Computed values

When ReO3-type AlF₃ is calculated with PBEsol, the lattice constant a is 3.608 Å, the density is 2.969 g/cm³, the mean distance to the nearest neighbour is 1.804 Å and the mean distance from Al to its 6 nearest neighbours is 1.804 Å. Experimentally, AlF3 (R-3c) has a density of 3.197 g/cm³ (293 K).

We ran r2SCAN on Ag substituting for Zn in ZnPb (Pm-3m) (1 in 16) and found that its lattice constant a is 3.612 Å, its mean distance from the doped site to its 8 nearest neighbours is 3.158 Å and its change in volume per atom is 0.152 %.

We ran PBE on TaNbN2 (P-6m2) and found that its lattice constant a is 2.976 Å, its lattice constant c is 5.602 Å, its density is 11.67 g/cm³, its mean distance to the nearest neighbour is 2.215 Å and its shortest distance between two atoms is 2.213 Å.

We ran LDA on β-SiC and found that its lattice constant a is 4.340 Å, its density is 3.258 g/cm³, its mean distance to the nearest neighbour is 1.879 Å and its mean distance from Si to its 4 nearest neighbours is 1.879 Å. Experimentally, it has a = 4.358 Å (β) and a density of 3.2 g/cm³ (β, powder).

We ran LDA on monoclinic NbHf₂TiO₈ (C2/m) and found that its lattice constant a is 9.461 Å, its lattice constant b is 6.167 Å, its lattice constant c is 4.731 Å and its β of the conventional cell is 90.42 °.

We ran PBEsol on Ti substituting for Zr in ZrNi2 (Fd-3m) (25% Ti) and found that its lattice constant a is 6.812 Å, its mean distance from the doped site to its 16 nearest neighbours is 2.835 Å and its change in volume per atom is -2.599 %.

We ran PBE on a Hf dopant on a Nb site (site 2 of 2) in monoclinic Nb₂AsP (Pc) (sublattice concentration 1/16) and found that its lattice constant a is 4.830 Å, its lattice constant b is 4.830 Å, its lattice constant c is 6.295 Å, its mean distance from the doped site to its 6 nearest neighbours is 2.634 Å and its change in volume per atom is 0.747 %.

We ran PBEsol on a Pb dopant on an Y site in tetragonal GaYN₂ (P-4m2) (sublattice concentration 1/8) and found that its lattice constant a is 3.452 Å, its lattice constant c is 4.867 Å, its mean distance from the doped site to its 4 nearest neighbours is 2.238 Å and its change in volume per atom is 0.402 %.

We ran PBEsol on an In dopant on a Si site in tetragonal SnMg₂SiN₄ (I-4) (sublattice concentration 1/4) and found that its lattice constant a is 4.734 Å, its lattice constant c is 9.051 Å, its mean distance from the doped site to its 4 nearest neighbours is 2.109 Å and its change in volume per atom is 3.900 %.

We ran PBEsol on fcc Rh and found that its lattice constant a is 3.783 Å, its density is 12.63 g/cm³, its mean distance to the nearest neighbour is 2.675 Å and its shortest distance between two atoms is 2.675 Å. Experimentally, it has a = 3.8 Å (cubic close packed, electrolytically deposited) and a density of 12.4 g/cm³ (cubic).

When rhombohedral CdLi₂SiGe₂ (R3m) is calculated with PBE, the lattice constant a is 4.345 Å and the lattice constant c is 21.24 Å.

We ran r2SCAN on a thin film exposing the (110) face of AlAs (slab thickness of about 12 Å) and found that its lattice constant a is 4.014 Å, its lattice constant b is 5.676 Å, its mean distance to the nearest neighbour is 2.437 Å and its height between the outermost atoms is 10.47 Å.

When In substituting for Si in zinc-blende SiGe (F-43m) (6.25% In) is calculated with PBEsol, the lattice constant a is 5.571 Å, the mean distance from the doped site to its 4 nearest neighbours is 2.561 Å and the change in volume per atom is 1.691 %.

When Hf substituting for Y in YAuCu4 (F-43m) (1 in 4) is calculated with PBE, the lattice constant a is 7.101 Å, the mean distance from the doped site to its 16 nearest neighbours is 2.929 Å and the change in volume per atom is -1.893 %.

When a Cr dopant on a vanadium site in tetragonal VTa₂O₆ (P4₂/mnm) (sublattice concentration 1/4) is calculated with PBEsol (remark: not the ground state), the lattice constant a is 4.755 Å, the lattice constant c is 8.970 Å, the mean distance from the doped site to its 6 nearest neighbours is 2.017 Å and the change in volume per atom is -0.607 %.

We ran r²SCAN+D3(BJ) on trigonal PtSeS (P3m1) and found that its lattice constant a is 3.635 Å and its lattice constant c is 15.59 Å.

When tetragonal NiPdGe (P4/nmm) is calculated with PBEsol, the lattice constant a is 3.586 Å, the lattice constant c is 6.213 Å, the density is 9.883 g/cm³, the mean distance to the nearest neighbour is 2.387 Å and the shortest distance between two atoms is 2.356 Å. When it is measured, a = 3.595, c = 6.272 Å (PbFCl type, X-ray diffraction) and the density is 9.74 g/cm³ (PbFCl type, X-ray density, X-ray diffraction).

When Zn7S2Se2Te3 (P1) is calculated with PBEsol, the lattice constant a is 4.061 Å, the lattice constant b is 7.027 Å and the lattice constant c is 12.11 Å.

We ran PBE on Co2AgCu (P4mm) and found that its lattice constant a is 2.687 Å, its lattice constant c is 7.193 Å, its density is 9.251 g/cm³, its mean distance to the nearest neighbour is 2.499 Å and its shortest distance between two atoms is 2.378 Å.

When tetragonal Al₃CuNiIr (P4mm) is calculated with PBE, the lattice constant a is 2.978 Å and the lattice constant c is 8.834 Å.

We ran PBE+D3(BJ) on hexagonal InS (P6₃/mmc) and found that its lattice constant a is 3.883 Å, its lattice constant c is 16.18 Å, its density is 4.618 g/cm³, its mean distance to the nearest neighbour is 2.535 Å and its mean spacing of the layers is 8.090 Å. As measured, InS (Pnnm) has a density of 5.18 g/cm³.

When In2GaAl2P5 (Cm) is calculated with r2SCAN, the lattice constant a is 6.908 Å, the lattice constant b is 3.988 Å and the lattice constant c is 16.48 Å.

When rhombohedral CsICl₂ (R-3m) is calculated with r2SCAN, the lattice constant a is 6.341 Å, the lattice constant c is 12.44 Å, the density is 3.802 g/cm³, the mean distance to the nearest neighbour is 2.833 Å and the shortest distance between two atoms is 2.556 Å. In the lab, it shows a = 6.33, c = 12.21 Å (F5_1) and a density of 3.86 g/cm³.

We ran LDA on a B dopant on a Si site in tetragonal SnSi₄Ge₅ (I-4) (25% B substitution) and found that its lattice constant a is 8.593 Å, its lattice constant c is 5.483 Å, its mean distance from the doped site to its 4 nearest neighbours is 2.082 Å and its change in volume per atom is -8.252 %.

When trigonal GaAl₂B₃N₃P₃ (P31m) is calculated with PBE+D3(BJ), the lattice constant a is 5.493 Å and the lattice constant c is 6.585 Å.

When a Ta dopant on a Nb site in WC-type NbN (P-6m2) (12.5% Ta substitution) is calculated with r2SCAN, the lattice constant a is 2.951 Å, the lattice constant c is 2.878 Å, the mean distance from the doped site to its 6 nearest neighbours is 2.219 Å and the change in volume per atom is -0.049 %.

When Ge substituting for As in In2SbAs (P-4m2) (under +2% of biaxial strain in the (001) plane, 25% Ge) is calculated with PBE, the lattice constant a is 4.630 Å, the lattice constant c is 6.258 Å, the mean distance from the doped site to its 4 nearest neighbours is 2.698 Å and the change in volume per atom is -0.112 %.

When trigonal Ce₂O₃ (P-3m1) is calculated with PBEsol, the lattice constant a is 3.789 Å and the lattice constant c is 5.933 Å. Measurements on it find a = 3.889, c = 6.054 Å (La2O3 type).

When monoclinic ReMoSe₄ (Cm) is calculated with PBE+D3(BJ), the lattice constant a is 12.91 Å, the lattice constant b is 3.228 Å, the lattice constant c is 5.677 Å, the density is 8.498 g/cm³, the mean distance to the nearest neighbour is 2.510 Å and the β of the conventional cell is 98.75 °.

When RuPdGe2 (P21) is calculated with PBEsol, the lattice constant a is 4.837 Å, the lattice constant b is 4.867 Å, the lattice constant c is 4.901 Å, the density is 10.16 g/cm³, the mean distance to the nearest neighbour is 2.496 Å and the β of the conventional cell is 91.51 °.

We ran PBE on tetragonal CuO (P4₂/mmc) and found that its lattice constant a is 2.949 Å, its lattice constant c is 5.151 Å, its density is 5.898 g/cm³, its mean distance to the nearest neighbour is 1.958 Å and its shortest distance between two atoms is 1.958 Å. Measurements on CuO (C2/c) find a density of 6.4 g/cm³ (293 to 298 K).

When tetragonal NiCoSi₄ (P4/mmm) is calculated with PBE, the lattice constant a is 3.806 Å and the lattice constant c is 5.379 Å.